formula & symmetry & theory & remark & result \\
\hline
ordered Hf0.75Ti0.25O2 & Amm2, no. 38 & PBEsol & doubtful & hole mass (harmonic mean over directions) 1.523 m_e \\
CdMg2ZnS3Se & Cm & PBEsol+D3(BJ) & - & mean electron mass 0.19 electron masses \\